DFT results

Ca2CdC3N6 in C2/m
functional: rSCAN
remark: doubtful: it includes the strain energy of another functional's geometry
energy of mixing ΔE_mix (reference states: CdCN2 and CaCN2, both in space group R-3m): 0.808 meV atom⁻¹